First-principles data

## CdAg2GeTe2Se2 (No. 5)
DFT-r2SCAN results
formation energy per atom: -0.28 eV per atom